Simulation summary

We ran PBE on Al3InAs4 (space group P-43m) (-0.5% uniaxial strain along [110]) and found that its density is 4.143 g/cm³, its mean distance to the nearest neighbour is 2.508 Å, its shortest distance from Al to its first shell of neighbours is 2.490 Å, its longest distance from Al to its first shell of neighbours is 2.494 Å and its mean transverse strain is 0.126 %. When Sr2PbHfO6 (space group P4/mmm, No. 123) is calculated with PBEsol, the density is 7.588 g/cm³, the lattice constant a is 4.162 Å, the lattice constant c is 8.299 Å and the mean distance from the Hf site to its 6 nearest neighbours is 2.061 Å.